First-principles data

Compound & System & Method & Remark & Relative energy ΔE referenced to 0.75 perovskite SrTiO$_3$ and 0.25 perovskite SrHfO$_3$ [meV per formula unit] \\
\hline
(110)-oriented SrTiO$_3$/SrHfO$_3$ perovskite superlattice & alternating 3 and 1 cation planes, zero stress & HSE06 on r2SCAN+rVV10 geometries & not checked against measurements & 64.3 \\